FeNiAl2 (110) surface [Fm-3m] by r2SCAN => surface energy γ 1.98 J m⁻²
Ba2CuO3 (110) surface [Immm] by r2SCAN+rVV10 => surface energy γ 0.73 J m⁻²